First-principles data

Calculations on the reaction Si-O + CH3OH → Si-OCH3 + H-O of one molecule with one Si-O bond in H-containing amorphous SiOCN (11 at.% H, simulated as Si₄₀O₄₀N₁₈C₁₀H₁₄) (product of attack on Si with 4 O ligands, at one bond of length 1.63 Å selected for a low TS, leaving O attached to 2 Si at 156° relative to the bond) with r2SCAN+rVV10 (remark: the glass is a bond-switching model) yield a r(Si_attacked–O_leaving) of 2.69 Å, a separation between the Si under attack and the incoming molecule's O of 1.62 Å, an O–H distance (O from the molecule, H the transferred atom) of 3.37 Å and an O···H distance (leaving atom to transferred atom) of 0.97 Å.
Calculations on the etch step (*O)2SiF(OH) + HF(g) + H2O(g) → (*O)2SiF2 + H2O(g) + H2O(g) (HF replacing OH, with H2O as the proton's relay) on α-quartz SiO₂(0001) surface with 9.7 geminal OH groups per nm² (computational cell spanning 1.44 nm² in the surface plane) with HSE06-D3(BJ)//r2SCAN+rVV10 with a CCSD(T) cluster correction (remark: not checked against measurements) yield a ΔE_ads of the co-adsorbed reactant pair (negative if favorable) of -0.90 eV, a reaction energy ΔEr (free reactants → free products) of 0.09 eV, a reaction energy from separated reactants to adsorbed products of -0.95 eV and an E_des (both gaseous products together) of 1.04 eV.
With r2SCAN+rVV10, we obtain for a surface O atom (bonded to H and Si, and to Hf of the adsorbate; donating an H bond to O; 1.3 Å below the adsorbate-free surface's top heavy atom) beside intact adsorbed Hf(OMe)4 on a-Si₂N₂O terminated by NH₂ (1.7 nm⁻²), OH (3.4 nm⁻²) and NH (3.4 nm⁻²) (θ = 0.85 nm⁻²) (remark: one small patch, and a learned potential made the glass; the surface is metastable, as it has a lower form) an internuclear distance of the oxygen-hydrogen bond of 1.00 Å, an internuclear distance of the oxygen-silicon bond of 1.68 Å, a surface–adsorbate O–Hf bond length of 2.24 Å and a hydrogen-bond distance from the donated H to the O acceptor of 1.53 Å.
Calculations on Bi3 cluster adsorbed on clean ZrN(100) (no reaction with the surface) with r2SCAN+rVV10 (remark: this method missed its lab check; the program warned about an electronic state) yield a flat-lying to heaped or upright conversion energy of 1.24 eV.
With r2SCAN+rVV10, we obtain for the reaction Hf-O + NH3 → Hf-NH2 + H-O of one molecule with one Hf-O bond in non-crystalline La₂Hf₂O₇ (one scissile bond (2.03 Å, chosen for a low TS), attacked Hf center bound to 6 O, leaving-group O to 1 Hf and 3 La at 87°, 95° and 96° to the scissile bond) (remark: a learned potential made the glass; other bonds change too; the attacked bond doesn't fully break; a higher saddle may lie on the way) a zero-point energy (ZPE) contribution to the transition state energy, referenced to the isolated molecule and the empty glass of -0.01 eV.
Calculations on a W interstitial defect in rhombohedral LaAlO₃ [R3̄c] with r2SCAN meta-GGA yield a Bader charge of the W atom in charge state +2 of 1.55 e and a Bader charge of the W atom in charge state -1 of 0.60 e.
Calculations on gaseous Mo(CO)5(thf) (name: pentacarbonyl(tetrahydrofuran)molybdenum) with ωB97X-D3(BJ) yield a minimum center–ligand bond length r(Mo–C) of 1.963 Å, a longest centre–ligand distance r_max(Mo–C) of 2.051 Å, a Mo(center)–O(ligand) distance of 2.282 Å, a smallest angle between two Mo–C bonds at the same Mo atom of 88 degrees, a ∠(C–Mo–C)_max of 177 degrees and a θ_min(C–Mo–O) of 91 degrees.
Calculations on the Al–In complex (Al_Hf–In_Hf) in m-HfO₂ (charge -1, spin 1/2, about C1 symmetry, nucleus: Al with 6 O at 1.84 to 2.18 Å, part of the defect, 1.87 Å from the atom with the most spin) with HSE06 hybrid DFT (remark: this charge is never the stable one) yield an e²qQ/h of ²⁷Al of -4.36 MHz, an electric field gradient asymmetry parameter of 0.27, a spin-up minus spin-down electron count in the atom's Voronoi cell of -0.005 electrons, a spin-up minus spin-down s occupation in the atom's PAW sphere of -0.002 electrons, a p-projected spin magnetization within the atom's PAW sphere of -0.003 electrons and a d-orbital spin population in the atom's PAW sphere of -0.001 electrons.
With harmonic transition-state theory on RPBE//rev-vdW-DF2, we obtain for the reaction MoH2Cp2* → MoHCp2* + H* on Mo(110) precovered with 11.4 H per nm² (1.75 nm² cell) (remark: an adsorbate's ring lies on the surface, and has nearly left its metal; an adsorbed state may be short-lived; may be too fast, as any rise to the separated fragments isn't counted) a log10 of the forward rate coefficient in s⁻¹ at 200 °C of 11.9, a log10 of the forward rate coefficient in s⁻¹ at 300 °C of 12.2 and a log10 of the forward rate coefficient in s⁻¹ at 400 °C of 12.3.
With r2SCAN meta-GGA, we obtain for dissolved Mn in V2N [P-31m] (rich limits set by the pure elements or spontaneous vacancies, ignoring other compounds) (remark: this method missed its lab check) an equilibrium Ea for V-vacancy-assisted diffusion from the ground-state site, V-rich of 5.10 eV and an equilibrium activation energy for diffusion by the V vacancy mechanism, relative to its most stable site (N-rich limit) of 3.45 eV.
With HSE06 hybrid DFT, we obtain for a Ge atom occupying an As lattice site in luzonite Ga₀.₇₅Al₀.₂₅As [P4̄3m] (alloy with an ordered atomic arrangement) (remark: may be too deep; not checked against measurements) a (1-/0) acceptor level above the valence band of 0.28 eV and a (1-/0) acceptor level below the conduction band of 1.39 eV.
With DFT (PBEsol), we obtain for the F–O complex (F_S–O_S) in 2H-MoS₂ [P6₃/mmc] (2H polytype, at the measured lattice, charge -1, Cs symmetry, local vibrational mode: the highest of 4) a harmonic wavenumber ν̃ of 515 cm^-1.
Calculations on the reaction Si-H + CH3OH → Si-OCH3 + H2 of one molecule with one Si-H bond in amorphous SiC:H with a hydrogen content of 42 at.% (simulation cell Si₄₀C₄₄H₆₀) (single representative site, d(Si–H) = 1.49 Å, attacked Si coordination: 1 H + 3 C, leaving H coordination: 1 Si) with r2SCAN+rVV10 (remark: this method missed its lab check on reaction energies; the glass is a bond-switching model) yield a reaction free energy (25 °C, 1 bar of each gas, by-product in the gas phase) of -0.35 eV, a reaction free energy (400 °C, 1 bar of each gas, by-product in the gas phase) of -0.10 eV and a reaction free energy (900 °C, 1 bar of each gas, by-product in the gas phase) of 0.17 eV.
With r2SCAN+rVV10, we obtain for the etch step *In + *PH2 + HBr(g) → *In-Br + PH3(g) (HBr turning PH2 into PH3; once the site has reacted with 2 HBr) on pristine InP(110) surface (simulation cell with a 1.47 nm² cross-section parallel to the surface) (remark: not checked against measurements; other bonds change too; the reference surface relaxed to a lower form) a ΔE_rxn (separated reactants → separated products, most favourable site found) of -0.95 eV.
With binary-encounter-Bethe (BEB) theory on G0W0 levels//ωB97X-D3(BJ), we obtain for gaseous BMe2(OiPr) (name: isopropoxydimethylborane) (remark: not checked against measurements) an electron energy at the peak of the ionisation cross section of 76 eV.
Calculations on the reaction O(surface) + 1/2 S2(g) → S(surface) + 1/2 O2(g) on 9.3 S-for-O substitutions per nm² on initially bare bixbyite Y₂O₃(111) (simulation cell with a 1.94 nm² cross-section parallel to the surface) with r2SCAN+rVV10 (remark: not checked against measurements; a rebuilt layer, which a real surface needn't reach) yield an integral reaction energy at this coverage, averaged from zero coverage of 1.84 eV.
With harmonic transition-state theory on rev-vdW-DF2, we obtain for the elementary step SiCH₃* → CH₃* + Si* over the Ti₅Si₃(0001) facet terminated by both silicon and titanium (remark: this method missed its lab check on barriers; the program warned about an electronic state; the barrier may be too low, as DFT didn't follow the whole path) a log10 of the forward rate coefficient in s⁻¹ at 200 °C of 2.1, a log10 of the forward rate coefficient in s⁻¹ at 300 °C of 4.1, a log10 of the forward rate coefficient in s⁻¹ at 400 °C of 5.5 and a log10 of the reverse rate constant in s⁻¹ at 300 °C, per site at unit coverages of -0.6.
Calculations on the reaction C2H5* → C2H5(g) (desorption of a radical) at a surface Ga atom on otherwise clean GaP(110) (a neighbouring P bears nothing, 1.25 nm² cell) with HSE06-D3(BJ)//r2SCAN+rVV10 (remark: not checked against measurements) yield a desorption energy (E_des) of 1.16 eV.
With HSE06 ΔSCF on r2SCAN+rVV10 geometries, we obtain for a C atom (in C8H20N3W; bonded to N and 3 C; one of 2 alike) of the adsorbed product of the step N-W(NtBu)2(NMe2)* + NH3 → N-W(NtBu)2(NH2)* + HNMe2 (earlier: W(NtBu)2(NMe2)2 binds at N-H and loses NMe2 as HNMe2) on (0001) surface of β-Si₃N₄ with NH₂ and NH coverages of 6.0 and 6.0 nm⁻² (θ = 0.67 nm⁻²) (remark: its lab check passed, but had no case like this; the product may have lower forms) a C 1s BE (vs. E_vac of the adsorbate-free surface, one-point calibration to experiment) of 290.24 eV.
With PBEsol on HSE06 geometries, we obtain for Pd on Zr's site in monoclinic ZrO2 [P21/c] (charge -3, spin 1/2, about C1 symmetry, nucleus: Zr with 7 O at 1.96 to 2.31 Å, 3.69 Å from the atom with the most spin) (remark: not checked against measurements) a quadrupole interaction constant eQV_zz/h for zirconium-91 of 25.0 MHz.
With DD-RSH-CAM, we obtain for Sn on Se's site in α-GeSe [Pnma] (remark: a charge may not be stable) a classical hole capture barrier (q = -1) of 0.60 eV.
Calculations on the etch step (*Ge)GeF3 → *GeF + GeF2(g) (GeF2 leaving; once the site has reacted with 2 HF) on Ge(111), with one H on each top Ge atom (1.25 nm² cell) with HSE06-D3(BJ)//r2SCAN+rVV10 (remark: r2SCAN+rVV10 missed its lab check on desorption; may include the relief of strain in an etched pit) yield a reaction energy to separated products of 1.08 eV.
With HSE06 hybrid DFT, we obtain for a Ga vacancy with added H near the interface of amorphous HfO2 on amorphous InGa3Zn2O8 (3.0 Å into the amorphous InGa3Zn2O8 from interface 1) (remark: one site in one model; the defect moves or rebonds away from this site; includes a wider rearrangement of the stack; the passivant doesn't stay bonded at the defect; not checked against measurements) an energy gain on capture of a free H atom (positive if bound) without change of the charge state +3 of 5.11 eV.
Calculations on an O atom (bonded to 1 In, 1 Ga and 1 Zn; 3.07 Å from the defect) at an O vacancy (charge 0; the missing O was bonded to 2 Ga and 1 Zn; nearest metals Zn at 1.6 Å, Ga at 1.7 Å, Ga at 2.3 Å, Ga at 2.8 Å and Zn at 3.7 Å) in a-InGaZnO (In:Ga:Zn = 1:2:1) with r2SCAN meta-GGA (remark: not checked against measurements; a learned potential made the glass; with the core hole its sign may differ) yield an initial-state O 1s binding energy relative to the average for oxygen in the defect-free film of 0.09 eV and an O 1s binding energy shift without final-state effects, relative to the same atom in the absence of the defect of -0.35 eV.
With ωB97X-D3(BJ), we obtain for the protolytic elimination of CH₄ from Ta(CH₃)₂(NH₂)Cl₂ + NH₃ to form Ta(CH₃)(NH₂)₂Cl₂ in the gas phase a d(Ta-C) for the reacting bond of reactant 1 of 2.16 Å, a Mayer bond order in reactant 1 of the Ta–C bond involved in the reaction of 1.08, a Hirshfeld atomic charge on tantalum in reactant 1 of 0.69 e, a bond distance d(H–N) (reactant 2, reacting bond) of 1.01 Å and a Mayer bond index for the H-N bond that reacts in the second reactant of 1.00.
Calculations on an N atom (bonded to 3 C and Al) of intact adsorbed AlH3(NEtMe2) on (0001)-oriented α-Al₂O₃ with its surface hydroxylated to 15.3 bridging OH per nm² (θ = 0.73 nm⁻²) with HSE06 ΔSCF on r2SCAN+rVV10 geometries (remark: not checked against measurements) yield a core-level N 1s binding-energy shift (relative to N bonded to 3 C and Al in gaseous AlH3(NEtMe2)) of -1.64 eV.
With rev-vdW-DF2, we obtain for an ordered monolayer of the amine C4H11N (R-NH2 → RNH2*, R = butyl) on bare tetragonal SrTiO3(001), SrO-ended (4.95 molecules per nm², 3 per cell) a total number of gauche linkages in the tails of 0 per cell, a mean number of surface anchoring bonds of 1 per molecule and a mean bond length between adsorbate N and surface Sr of 2.73 Å.
With r2SCAN + transition-state theory with a kT/h prefactor, we obtain for an ordinary near-interface N atom in the Si₃N₄/Si(001) system (0.1 Å into the Si from interface 1, total charge +1, reaction: H in a bond of the channel → H on the interface's N) (remark: one path at one site in one model; not checked against measurements) a log10 of the ZPE-corrected forward rate constant in s⁻¹ at 125 °C of -0.3 and a log10 of the ZPE-corrected forward rate constant in s⁻¹ at 400 °C of 5.4.
Calculations on a C atom occupying an O lattice site in argutite (GeO₂) with r2SCAN meta-GGA yield a shortest C–O separation, defect charge +6 of 1.26 Å, a C off-site displacement, q = +6 of 1.64 Å, a shortest C–O separation, defect charge +4 of 1.40 Å and a C off-site displacement, q = +4 of 1.85 Å.
With transition-state theory on r2SCAN+rVV10, we obtain for one NH3 molecule in borophosphosilicate glass (Si₂₈B₆P₄O₇₅, B:P:Si = 3:2:14) (at one cell's bottleneck, in a ring of 9 Si, 1 B, 2 P and 12 O atoms, centred 2.25 Å from the nearest atom of the undisturbed glass, closest contact H to O 2.10 Å) (remark: not checked against measurements; the glass is a bond-switching model; the barrier is only a lower bound for its path; a lower path may be missing; uncertain by an order of magnitude or more; a real film may be far more permeable) a log10 of that cell's dilute-gas permeability in mol/(m s Pa) at 200 °C of -16.4, a log10 of that cell's dilute-gas permeability in mol/(m s Pa) at 400 °C of -15.8 and a log10 of that cell's dilute-gas permeability in mol/(m s Pa) at 900 °C of -15.0.
With optB88-vdW//rev-vdW-DF2, we obtain for SiH₃SiH₂ on the Si-terminated CoSi₂(111) surface bearing 0.7 1,4-diisopropyl-1,4-diazabutadiene ligands per nm² (1.49 nm² cell, iPr-dad: 1,4-diisopropyl-1,4-diazabutadiene) (remark: the same calculation in rev-vdW-DF2 missed its lab check on clean surfaces; a bond is so stretched that an adsorbate may be little more than its pieces; the clean surface was searched harder than the layer; the clean surface's cell may differ in width) an adsorption energy difference from the bare surface (positive if weaker) of 0.02 eV.
Calculations on a Si atom (bonded to 4 O at 1.62 to 1.63 Å; 4.4 Å from the defect's centre; 1.1 Å into the amorphous SiO2 from the Si/SiO2 interface at the channel's lower face) at interstitial H (charge -1; 0.6 Å into the amorphous SiO2 from the SiO2/HfO2 interface nearest the channel's lower face) in a stack of HfO₂ on SiO₂/Si(110) with HSE06 ΔSCF (remark: atoms' shifts narrowly missed their lab check; one small model of the interface; the frozen core made Si's shifts 12% too large in test molecules) yield a Si 2p core-level shift (CLS) referenced to the same atom in the defect-free cell of -0.17 eV.